[PET-OMat-S+D3(BJ) (machine-learned potential)] ordered Mg0.5Cd0.5GeP2 [I-4, tetragonal]: c44 = 46.74 GPa, Poisson's ratio (Hill) = 0.292, polycrystalline longitudinal elastic wave velocity vl = 5.504 km s⁻¹, vt (polycrystal) = 2.985 km s⁻¹, θD from elastic constants = 354.1 K
[PET-OMat-S (machine-learned potential)] MoIr2CuAl4 [P4mm, tetragonal]: c44 = 110.2 GPa, Poisson's ratio (Hill) = 0.317, polycrystalline longitudinal elastic wave velocity vl = 5.313 km s⁻¹, vt (polycrystal) = 2.752 km s⁻¹, θD from elastic constants = 380.2 K
[PET-OMat-S (machine-learned potential)] Fe5Ge [P-3m1, trigonal]: c44 = 57.57 GPa, Poisson's ratio (Hill) = 0.297, polycrystalline longitudinal elastic wave velocity vl = 5.213 km s⁻¹, vt (polycrystal) = 2.803 km s⁻¹, θD from elastic constants = 410.5 K
[PET-OMAD-S (machine-learned potential)] ordered GeS0.8Se0.2 [R-3m, rhombohedral]: c44 = 60.70 GPa, Poisson's ratio (Hill) = 0.277, polycrystalline longitudinal elastic wave velocity vl = 4.935 km s⁻¹, vt (polycrystal) = 2.741 km s⁻¹, θD from elastic constants = 337.6 K
[EAM (force field)] Ni2CuAl [P4/mmm, tetragonal] (remark: doubtful: it relaxed to a cell whose proportions differ from the given one's by over 8%): c44 = 48.59 GPa, Poisson's ratio (Hill) = 0.289, polycrystalline longitudinal elastic wave velocity vl = 3.935 km s⁻¹, vt (polycrystal) = 2.144 km s⁻¹, θD from elastic constants = 307.1 K
[MACE-MPA-0 (machine-learned potential)] Li2BaZrO4 [I-42m]: c44 = 20.24 GPa, Poisson's ratio (Hill) = 0.312, polycrystalline longitudinal elastic wave velocity vl = 4.835 km s⁻¹, vt (polycrystal) = 2.529 km s⁻¹, θD from elastic constants = 344.1 K
[PET-OMat-S (machine-learned potential)] Mn3Pt2 [P4/mmm, tetragonal] (remark: not the ground state): c44 = 83.99 GPa, Poisson's ratio (Hill) = 0.333, polycrystalline longitudinal elastic wave velocity vl = 4.254 km s⁻¹, vt (polycrystal) = 2.126 km s⁻¹, θD from elastic constants = 290.6 K
[PET-MAD-S 1.6 (machine-learned potential)] SrLa2S2F4 [I4/mmm, tetragonal]: c44 = 43.99 GPa, Poisson's ratio (Hill) = 0.293, polycrystalline longitudinal elastic wave velocity vl = 5.323 km s⁻¹, vt (polycrystal) = 2.882 km s⁻¹, θD from elastic constants = 364.7 K
[PET-OMat-S (machine-learned potential)] Mg2ZrRh4In [P4/mmm, tetragonal]: c44 = 72.72 GPa, Poisson's ratio (Hill) = 0.300, polycrystalline longitudinal elastic wave velocity vl = 5.146 km s⁻¹, vt (polycrystal) = 2.751 km s⁻¹, θD from elastic constants = 361.4 K
[optB88-vdW] Ga4P2AsSb [P3m1]: c44 = 31.10 GPa, Poisson's ratio (Hill) = 0.247, Vickers hardness predicted by an empirical model = 5.562 GPa, polycrystalline longitudinal elastic wave velocity vl = 4.884 km s⁻¹, vt (polycrystal) = 2.832 km s⁻¹, θD from elastic constants = 323.1 K
[MACE-MPA-0 (machine-learned potential)] BaLaCd2Sn2 [P-3m1, trigonal]: c44 = 24.15 GPa, Poisson's ratio (Hill) = 0.248, polycrystalline longitudinal elastic wave velocity vl = 3.006 km s⁻¹, vt (polycrystal) = 1.740 km s⁻¹, θD from elastic constants = 182.4 K
[SevenNet-l3i5 (machine-learned potential)] Sr2RhGa [R3m, rhombohedral]: c44 = 2.53 GPa, Poisson's ratio (Hill) = 0.362, polycrystalline longitudinal elastic wave velocity vl = 2.456 km s⁻¹, vt (polycrystal) = 1.141 km s⁻¹, θD from elastic constants = 117.8 K
[PET-OMat-S (machine-learned potential)] RbCd4P2As [P4/mmm, tetragonal]: c44 = 2.59 GPa, Poisson's ratio (Hill) = 0.345
[PET-MAD-S 1.6 (machine-learned potential)] CsAgSe [P63/mmc]: c44 = 13.06 GPa, Poisson's ratio (Hill) = 0.268, polycrystalline longitudinal elastic wave velocity vl = 3.048 km s⁻¹, vt (polycrystal) = 1.716 km s⁻¹, θD from elastic constants = 177.9 K
[MACE-MPA-0 (machine-learned potential)] BaZrCu [P4/nmm] (remark: doubtful: it relaxed to a cell whose proportions differ from the given one's by over 8%): c44 = 22.91 GPa, Poisson's ratio (Hill) = 0.347, polycrystalline longitudinal elastic wave velocity vl = 3.038 km s⁻¹, vt (polycrystal) = 1.471 km s⁻¹, θD from elastic constants = 159.8 K
[MACE-MPA-0 (machine-learned potential)] RbBa2SbO [P4/mmm, tetragonal]: c44 = 15.72 GPa, Poisson's ratio (Hill) = 0.262, polycrystalline longitudinal elastic wave velocity vl = 3.608 km s⁻¹, vt (polycrystal) = 2.048 km s⁻¹, θD from elastic constants = 212.6 K
[EAM (force field)] TiPdAl [P63/mmc]: c44 = 12.93 GPa, Poisson's ratio (Hill) = 0.372, polycrystalline longitudinal elastic wave velocity vl = 4.638 km s⁻¹, vt (polycrystal) = 2.091 km s⁻¹, θD from elastic constants = 273.1 K
[PBEsol] CdMn2ZrO6 [R3, rhombohedral]: c44 = 49.47 GPa, max. atomic spin moment ms = 3.776 Bohr magnetons, Poisson's ratio (Hill) = 0.344, polycrystalline longitudinal elastic wave velocity vl = 6.206 km s⁻¹, vt (polycrystal) = 3.026 km s⁻¹, θD from elastic constants = 453.0 K
[SevenNet-0 (machine-learned potential)] ZnAl4Si [I41/amd, tetragonal]: c44 = 13.11 GPa, Poisson's ratio (Hill) = 0.432, polycrystalline longitudinal elastic wave velocity vl = 5.396 km s⁻¹, vt (polycrystal) = 1.866 km s⁻¹, θD from elastic constants = 241.1 K
[MACE-MPA-0 (machine-learned potential)] NaScBi2O6 [R3, rhombohedral]: c44 = 43.43 GPa, Poisson's ratio (Hill) = 0.303, polycrystalline longitudinal elastic wave velocity vl = 4.784 km s⁻¹, vt (polycrystal) = 2.543 km s⁻¹, θD from elastic constants = 346.7 K
[PET-OMat-S (machine-learned potential)] TiTa3Zr2N6 [R32, rhombohedral]: c44 = 119.9 GPa, Poisson's ratio (Hill) = 0.279, polycrystalline longitudinal elastic wave velocity vl = 6.742 km s⁻¹, vt (polycrystal) = 3.734 km s⁻¹, θD from elastic constants = 557.2 K
[PET-MAD-S 1.6 (machine-learned potential)] AgCuTl2Te4 [I-4, tetragonal]: c44 = 20.99 GPa, Poisson's ratio (Hill) = 0.355, polycrystalline longitudinal elastic wave velocity vl = 2.996 km s⁻¹, vt (polycrystal) = 1.419 km s⁻¹, θD from elastic constants = 147.9 K
[SevenNet-l3i5+D3(BJ) (machine-learned potential)] ordered Cs0.5Rb1.5Se [P-4m2, tetragonal]: c44 = 4.26 GPa, Poisson's ratio (Hill) = 0.336, polycrystalline longitudinal elastic wave velocity vl = 2.522 km s⁻¹, vt (polycrystal) = 1.253 km s⁻¹, θD from elastic constants = 118.4 K
[PET-OMAD-S (machine-learned potential)] HfTaAg [P4/nmm, tetragonal]: c44 = 68.77 GPa, Poisson's ratio (Hill) = 0.331, polycrystalline longitudinal elastic wave velocity vl = 3.795 km s⁻¹, vt (polycrystal) = 1.908 km s⁻¹, θD from elastic constants = 241.3 K